{"formula": "Hf2Fe3Co", "sg": "P63/mmc", "xc": "r2SCAN", "bulk modulus [GPa]": 155}